[MS0] Mn₃C₂ (R3̄c): magnetic moment = 1.3 μB/atom
[hybrid DFT (HSE06)] HfTa₅Ir₁₀ (P2/m) (remark: doubtful: it includes the strain energy of another functional's geometry): energy of mixing from Hf3Ir5 and Ta3Ir5 in the Pbam structure = 16.69 meV/atom
[DFT (r2SCAN)] YNiZn₁₁ (P1̄), Ni_Zn (q = 0) defect (next to 1 Ni, 2 Y and 9 Zn), 26 atoms/cell: mean outward shift of the defect site's first shell of neighbours = -0.059 Å, largest shift of a host atom = 0.126 Å
[hybrid DFT (HSE06)] Zr2IrPtSi2 (Pmn21), (100) surface, 5.8 Å film: density of states within about 0.2 eV of the Fermi level = 0.566 states/eV per atom